DFT results

[GGA-PBEsol] W2Ti3Si3 (P63/mcm, hexagonal): density = 8.278 g/cm³, mean distance to the nearest neighbour = 2.534 Å, lattice constant a = 7.357 Å, lattice constant c = 5.096 Å, mean distance from the Ti site to its 15 nearest neighbours = 2.964 Å
[HSE06@PBE] AlGaN2 (P3m1, trigonal): calculated smallest direct gap = 4.058 eV
[r2SCAN meta-GGA] ScGa2AlO6 (R3): calculated smallest direct gap = 4.503 eV
[GLLB-SC] h-boron nitride (P63/mmc, hexagonal): electron effective mass = 0.67 electron masses
[GGA-PBEsol] thallium bismuth diselenide (R-3m, rhombohedral), (0001) biaxial strain, ε∥ = +2%, ε⊥ = 0: lowest optical phonon at the zone centre (negative if imaginary) = 40.79 cm⁻¹
[vdW-DF-cx] Cr4SeTe3 (P4mm) (remark: not the ground state): volume = 21.0 Å³ per atom
[GGA-PBEsol] AlGaInP3 (Cm, monoclinic), -1% axial strain in the [010] direction: lattice constant a = 13.12 Å, lattice constant b = 3.910 Å, lattice constant c = 5.624 Å, density = 3.879 g/cm³, mean distance to the nearest neighbour = 2.384 Å, shortest distance from In to its first shell of neighbours = 2.513 Å
[GGA-PBE] ZnVAs (C2, monoclinic) (remark: doubtful: it includes the strain energy of another functional's geometry): formation energy = -0.04 eV per atom